Simulation summary

When LiBeP [R-3m] is calculated with PBEsol+D3(BJ), the bulk modulus is 76 GPa.
We ran DFT (PBEsol) on In2GaAsSb2 [P-4m2] and found that its bulk modulus is 49 GPa.
We ran PET-OMat-S (machine-learned potential) on LiHfIrSn [F-43m] and found that its bulk modulus is 144 GPa.
When InAlTe3 [Cmc2_1] is calculated with BEEF-vdW, the bulk modulus is 14 GPa.